Computed values

GAM run on In3AlAs2Sb2 (P3m1), +2% uniaxial strain along [0001] finished: energy relative to the unstrained cell = 3.024 meV/atom, uniaxial stress, positive in tension = 1.497 GPa
vdW-DF3-opt1 run on CaMg₃Se₄ (Cm, no. 8), -2.4% [010] uniaxial strain finished: energy relative to the unstrained cell = 1.816 meV/atom, uniaxial stress, positive in tension = -0.866 GPa